Computed values

We ran PBEsol on r2SCAN+rVV10 geometries on a slab model of the antipolar orthorhombic Pbca ZrO2 (001) surface (free-standing, 6 cation layers) (clean film indexed on a 10.1 × 5.3 × 5.1 Å cell, 1 Ge_Zr per 53 Å² surface supercell, dopants just beneath the outermost cation layer) (remark: the same calculation in r2SCAN+rVV10 missed its lab check) and found that its energy change on moving Ge from the film's middle to the site, negative if favorable is -0.610 eV per Ge.